First-principles data

The As_{Si}–Cl_{C} complex in 4H-silicon carbide (4H polytype, charge 0, on the Si site with 4 C at 1.89 to 1.90 Å and the C site with 4 Si at 1.88 to 1.90 Å, atom: Si with 3 C at 1.85 Å and 3 Si at 2.48 to 2.50 Å, 2.6 Å from the defect) was studied in r2SCAN ΔSCF (remark: such values missed their lab check; the frozen core may make Si's shifts 10 to 20% too large), where its ΔE_B(Si 2p) relative to the same site in the perfect lattice equals -1.12 eV, its Si 2p core-level shift with respect to the site-averaged pristine bulk value equals -1.14 eV, its initial-state contribution to the Si 2p core-level shift relative to the same site in the perfect crystal equals -0.61 eV and its final-state contribution to the Si 2p core-level shift relative to the same site in the perfect crystal equals -0.51 eV.

A Si atom (bonded to 2 O at 1.66 to 1.73 Å and 1 C at 1.99 Å; 2.7 Å from the defect's centre; 1.4 Å into the amorphous SiO2 from the interface) at interstitial C (charge -1; spin moment 1 μB; 0.9 Å into the 4H-SiC from the interface) in a stack of SiO₂-covered 4H-SiC(1-100) was studied in PBEsol ΔSCF on HSE06 geometries (remark: atoms' shifts narrowly missed their lab check; one small model of the interface; the mean of any spin-split line; includes a wider rearrangement of the stack; atoms move off their sites; the frozen core made Si's shifts 12% too large in test molecules), where its Si 2p chemical shift relative to the same atom in the absence of the defect equals -1.69 eV.

A Si atom (bonded to 1 H at 1.47 Å and 3 O at 1.63 to 1.65 Å; 1.6 Å from the defect's centre; 2.6 Å into the amorphous SiO2 from the interface) at an O dangling bond (backed by one Si) (charge 0; spin moment 1 μB; 4.2 Å into the amorphous SiO2 from the interface) in a stack of SiO₂/Si(111) was studied in r2SCAN ΔSCF on HSE06 geometries (remark: atoms' shifts narrowly missed their lab check; one small model of the interface; the mean of any spin-split line; atoms move off their sites; the defect has rebonded away from its first site; the frozen core made Si's shifts 12% too large in test molecules), where its Si 2p chemical shift relative to the same atom in the absence of the defect equals 1.42 eV.

A Si atom (bonded to 2 O at 1.60 to 1.61 Å, 1 N at 1.84 Å and 1 Si at 2.48 Å; 1.5 Å from the defect's centre; 0.9 Å into the amorphous SiO2 from the interface) at an O vacancy (charge 0; 1.4 Å into the amorphous SiO2 from the interface) in a stack of SiO2 on GaN(1-100) was studied in HSE06 ΔSCF (remark: atoms' shifts narrowly missed their lab check; one small model of the interface; the frozen core made Si's shifts 12% too large in test molecules), where its Si 2p chemical shift from the average binding energy in the bulk-like region of the amorphous SiO₂ in the absence of the defect equals -1.43 eV.

Within r2SCAN ΔSCF on HSE06 geometries, a Si atom (bonded to 4 O at 1.60 to 1.70 Å; 2.3 Å from the defect's centre; 2.4 Å into the amorphous SiO2 from the Si/SiO2 interface at the channel's lower face) at interstitial H (charge +1; 2.8 Å into the amorphous SiO2 from the SiO2/Hf0.5Zr0.5O2 interface nearest the channel's lower face) in a stack of Hf₀.₅Zr₀.₅O₂/SiO₂ (IL)/Si(001) (remark: atoms' shifts narrowly missed their lab check; one small model of the interface; the frozen core made Si's shifts 12% too large in test molecules) is found to have a Si 2p chemical shift relative to the same atom in the absence of the defect of 0.95 eV.

A Si atom (bonded to 1 F at 1.59 Å, 1 O at 1.64 Å and 2 Si at 2.34 Å; bonded to the added F; 0.5 Å into the Si from the Si/SiO2 interface at the channel's upper face) at a Si dangling bond (backed by two Si and one O) with added F (charge 0; 0.2 Å into the amorphous SiO2 from the Si/SiO2 interface at the channel's upper face) in a stack of HfO2/nitrided SiO2 on Si(001) was studied in HSE06 ΔSCF (remark: atoms' shifts narrowly missed their lab check; one small model of the interface; the frozen core made Si's shifts 12% too large in test molecules), where its Si 2p XPS chemical shift from the mean binding energy inside the defect-free silicon equals 1.94 eV.

A Si atom (bonded to 4 O at 1.59 to 1.63 Å; 7.3 Å from the defect's centre; 0.6 Å into the amorphous SiO2 from the interface) at interstitial H (charge +1; 2.1 Å into the amorphous SiO2 from the interface) in a stack of orthorhombic-phase (100) Hf₀.₅Zr₀.₅O₂ on top of a-SiO₂ was studied in PBEsol ΔSCF on HSE06 geometries (remark: atoms' shifts narrowly missed their lab check; one small model of the interface; the alloy is an ordered stand-in; the frozen core made Si's shifts 12% too large in test molecules), where its Si 2p chemical shift relative to the same atom in the absence of the defect equals 0.06 eV, its Si 2p binding-energy shift excluding final-state screening, vs. the same atom with no defect equals 0.07 eV and its final-state component of the Si 2p CLS vs. the same atom in the defect-free cell equals -0.01 eV.

A Si atom (bonded to 4 N at 1.71 to 1.81 Å; 1.8 Å from the defect's centre; 4.3 Å into the amorphous Si3N4 from the interface at the N face (000-1) of Al0.25Ga0.75N) at an N dangling bond (backed by two Si) (charge +1; 3.4 Å into the amorphous Si3N4 from the interface at the N face (000-1) of Al0.25Ga0.75N) in a stack of Si3N4 on the polar faces of Al0.25Ga0.75N was studied in r2SCAN ΔSCF on HSE06 geometries (remark: atoms' shifts narrowly missed their lab check; one small model of the interface; the defect has rebonded away from its first site; the frozen core made Si's shifts 12% too large in test molecules), where its Si 2p chemical shift relative to the same atom in the absence of the defect equals 0.41 eV.

Within PBEsol ΔSCF on HSE06 geometries, a Si atom (bonded to 3 O at 1.62 to 1.64 Å and 1 Si at 2.41 Å; 1.2 Å from the defect's centre; 4.0 Å into the amorphous SiO2 from the interface) at an O vacancy (charge 0; 3.4 Å into the amorphous SiO2 from the interface) in a stack of SiO₂ on (110)-oriented Si₀.₇₅Ge₀.₂₅ strained to match the silicon lattice (remark: atoms' shifts narrowly missed their lab check; one small model of the interface; the frozen core made Si's shifts 12% too large in test molecules; includes this model's interface dipole) is found to have a Si 2p XPS chemical shift relative to the average binding energy inside defect-free Si₀.₇₅Ge₀.₂₅ of 3.06 eV, a Si 2p core-level shift in the initial-state approximation, relative to the average for atoms inside the Si₀.₇₅Ge₀.₂₅ in the absence of the defect of 1.24 eV and a screening part of ΔBE(Si 2p) vs. avg. BE inside defect-free Si₀.₇₅Ge₀.₂₅ of 1.82 eV.

A Si atom (bonded to 4 O at 1.62 to 1.63 Å; 1.8 Å from the defect's centre; 4.2 Å into the amorphous Si4O5N2 from the interface) at an N vacancy (charge 0; spin moment 1 μB; 3.0 Å into the amorphous Si4O5N2 from the interface) in a stack of Si₄O₅N₂/Si(001) was studied in PBEsol ΔSCF on HSE06 geometries (remark: atoms' shifts narrowly missed their lab check; one small model of the interface; the mean of any spin-split line; atoms move off their sites; the frozen core made Si's shifts 12% too large in test molecules), where its Si 2p chemical shift relative to the same atom in the absence of the defect equals 0.15 eV.

A Si atom (bonded to 2 O at 1.62 to 1.63 Å, 1 N at 1.73 Å and 1 Si at 2.38 Å; 1.4 Å from the defect's centre; 0.5 Å into the amorphous SiO2 from the interface) at an O vacancy (charge 0; 0.4 Å into the amorphous SiO2 from the interface) in a stack of SiO₂/Si₃N₄ stack was studied in HSE06 ΔSCF (remark: atoms' shifts narrowly missed their lab check; one small model of the interface; the frozen core made Si's shifts 12% too large in test molecules; includes this model's interface dipole), where its Si 2p chemical shift from the average binding energy in the bulk-like region of the amorphous Si₃N₄ in the absence of the defect equals 0.15 eV.

Within HSE06 ΔSCF, a Si atom (bonded to 2 O at 1.59 to 1.62 Å, 1 Ge at 2.37 Å and 1 Si at 2.37 Å; bonded to the added O; 0.4 Å into the Si0.75Ge0.25 from the Si0.75Ge0.25/SiO2 interface at the channel's upper face) at a Si dangling bond (backed by one Ge, one O and one Si) with added O (charge -1; 0.3 Å into the amorphous SiO2 from the Si0.75Ge0.25/SiO2 interface at the channel's upper face) in a stack of HfO₂/SiO₂ dielectric stack on the (001) surface of Si₀.₇₅Ge₀.₂₅ constrained in plane to the Si lattice constant (remark: atoms' shifts narrowly missed their lab check; one small model of the interface; the alloy is an ordered stand-in; the frozen core made Si's shifts 12% too large in test molecules) is found to have a Si 2p XPS chemical shift relative to the average binding energy inside defect-free Si₀.₇₅Ge₀.₂₅ of 1.14 eV.